Computed values

Task: estimate the GGA-PBEsol result for a neutral vacant Hf site in tetragonal HfIn₂ (P4/mmm, no. 123) (supercell size: 24 atoms, chemical potential limit: Hf-rich).
Answer: formation energy 1.56 eV